compound, space group, case, theory, remark, static dielectric constant ε_0, experiment
cesium hexafluoroaurate(V), R3̄, -, r2SCAN+D3(BJ)-ATM, -, 4.3, -
RbK₃Zn₂Se₄, Cm, -, DFT (r2SCAN), -, 8.0, -
SrPdH₄, Immm, "[001], [100] shear strain component = +1.5%", DFT (r2SCAN), -, 11.4, -
LiMgTeI, P3m1, -, DFT-PBEsol, -, 11.1, -
Cs2Rb2K3NaS4, Fmm2, -, DFT-PBEsol, -, 10.6, -
SbInO₃, Pnma, -, DFT (r2SCAN), -, 20.5, -
K₄IClBr₂, I4̄, (001)-plane biaxial strain: +1.5%, DFT-PBEsol, -, 3.6, -
HfTiGe2O8, I-4, at 2 GPa, DFT-PBEsol, -, 24.9, -
KRbMg₃GeP₄, P2, -, DFT (r2SCAN), -, 12.5, -
magnesium metasilicate post-perovskite, -, -, r2SCAN+D4, -, 13.7, "MgSiO3 (enstatite, Pbca): static permittivity = 8.23"
LiCaCoH₆, F4̄3m, -, DFT (r2SCAN), -, 12.1, -
Zn₄Se₃SF₄, P1, -, DFT (r2SCAN), -, 5.9, -
CdCl3, C2, -, DFT-PBEsol, -, 6.6, -
Y3GaO6, Cmc21, at 12 GPa, DFT (r2SCAN), -, 11.3, -
Cs₂PbF₆, P3̄m1, 1.5 GPa, DFT-PBEsol, -, 7.0, -
GaAlIn₂N₄, Pc, -, r2SCAN+D3(BJ)-ATM, -, 10.7, -
magnesium selenide, Cmc2₁, -, DFT-PBEsol, -, 7.3, -
Li₃InAl₂Te₆, I4̄, -, DFT-PBEsol, -, 9.0, -
NaHHfF₆, P1, -, DFT-PBEsol, -, 7.6, -
BaSrAg₂S₂Se, Cm, 2 GPa, DFT (r2SCAN), -, 11.7, -
Ba₄Hf₃O₁₀, I4/mmm, -, DFT (r2SCAN), doubtful: two programs disagree under PBEsol, 31.6, -
Cs₂ZnO₂, Ibam, -, DFT (r2SCAN), -, 13.7, -
Ga4Se3S5, P1, -, DFT-PBEsol, doubtful, 12.7, -
NaGeCl₃, R3c, (0001)-plane biaxial strain: +1.5%, DFT (r2SCAN), -, 4.6, -